Simulation summary

* pre-reaction complex of the gas-phase insertion RhH(CO)4 + SiHCl → Rh(SiH2Cl)(CO)4, singlet state: ωB97X-D3(BJ) Rh-H bond length (bond that breaks during the reaction) 1.57 Å, Mayer bond index of the Rh-H bond that the reaction cleaves 0.81, distance between the Rh and Si atoms that become bonded in the reaction 2.78 Å, Mayer bond order (MBO) of the Rh–Si bond created during the reaction 0.37, distance between the Si and H atoms that become bonded in the reaction 3.08 Å, Mayer bond order (MBO) of the Si–H bond created during the reaction 0.00